Computed values

tetragonal In$_{2}$AlP$_{3}$ (space group I$\bar{4}$m2, No. 119) by r2SCAN => nearest-neighbour bond length d(Al–P) 2.40 angstrom, nearest-neighbour bond length d(In–P) 2.54 angstrom
rhombohedral Hf$_{4}$C$_{3}$N (space group R$\bar{3}$m, No. 166) by r2SCAN => nearest-neighbour bond length d(Hf–C) 2.26 angstrom, nearest-neighbour bond length d(Hf–N) 2.33 angstrom